Computed values

O6Sb2Se [C2/c, #15] / HSE06 / magnetic moment per atom 0.00 Bohr magnetons per atom
La3Te4 [I-43d, #220] / GGA-PBEsol / calculated energy band gap 0.00 eV